r2SCAN on r2SCAN+rVV10 geometries run on hydroxylated monoclinic HfO2(-111), with 2.3 terminal OH and 2.3 bridging OH per nm², surface Hf atom (bonded to 6 O, and to O of the adsorbate; 1.6 Å below the adsorbate-free surface's top heavy atom) beside the adsorbed product of the step O-H* + O-Ga(OH)2* → (O)2Ga(OH)* + H2O (earlier: GaMe3 binds at O-H and loses Me as CH4, then H2O replaces the grafted group's Me with OH, releasing CH4 (twice)), coverage 0.76 per nm² (remark: the product may have lower forms) finished: Hf Bader charge (ground state) = 2.64 e, Bader charge of Hf with the core hole (hole charge included) = 2.77 e